DFT results

crystal & symmetry & case & method & remark & result \\
\hline
Sn$_2$Pt$_2$S$_7$Te & No. 8 & - & MACE-MPA-0+D3(BJ) (machine-learned potential) & - & heat of formation -0.5 eV/atom \\
Al$_4$AsBi$_3$ & No. 25 & - & SevenNet-l3i5 (machine-learned potential) & - & heat of formation 0.0 eV/atom \\
LaCuHfS$_4$ & No. 74 & - & DFT (PBEsol) & - & heat of formation -1.4 eV/atom \\
fluorite-type PtAl$_2$ & - & - & HSE12s & without LO-TO splitting & highest Γ-point phonon frequency 297 cm^-1 \\
Ti$_2$PdSi$_2$ & No. 127 & - & PET-OMat-S (machine-learned potential) & - & heat of formation -0.8 eV/atom \\
HfZrPtSe$_6$ & No. 156 & (0001) biaxial strain, ε = -1% & r²SCAN+rVV10 & - & strain energy 2.436 meV/atom; mean in-plane stress (negative in compression) -1.634 GPa \\
β-LiAl & Fd-3m & +1.5% biaxial strain in the (110) plane & DFT (r2SCAN) & - & average volume per atom 16 A^3/atom \\
CsRb$_5$C$_2$O$_6$F$_2$ & No. 6 & - & SevenNet-l3i5 (machine-learned potential) & - & heat of formation -2.0 eV/atom \\
Sr2Mg2SiGe & Pmc21 & - & DFT (PBEsol) & - & transverse acoustic velocity v$_T$ in polycrystalline form 3.097 km/s; Θ$_D$ (elastic) 348.5 K \\
Sc$_3$InN$_4$ & No. 139 & uniaxial [001] strain of -1% & PET-OMAD-S (machine-learned potential) & - & average volume per atom 11 A^3/atom \\
NaBiTi$_2$O$_6$ & No. 99 & - & DFT (r2SCAN) & - & average volume per atom 13 A^3/atom \\
Y$_2$C$_3$N$_6$ & No. 12 & - & hybrid DFT (HSE06) & without LO-TO splitting & highest Γ-point phonon frequency 2127 cm^-1 \\
NiTi martensite & - & +2% [100] uniaxial strain, lateral dimensions fixed & DFT (LDA) & - & DOS near E$_F$ (about ±0.2 eV) 0.800 states/eV per atom; mean Fermi velocity ⟨v$_F$⟩ 1.965 10⁵ m/s; strain energy 3.460 meV/atom; longitudinal stress in uniaxial tension (+) or compression (−) 4.079 GPa \\
TaWV$_4$ & No. 65 & - & vdW-DF2 & - & theoretical bandgap energy 0.0 eV \\
Hf$_2$ZrTiN$_4$ & No. 25 & - & DFT (PBEsol) & - & bulk modulus 276 GPa \\
K$_2$Li$_2$ThO$_4$ & No. 12 & - & hybrid DFT (HSE06) & - & theoretical bandgap energy 4.5 eV \\